Simulation summary

## Mg2Ge in P-62m
LDA results
volume: 20 A^3/atom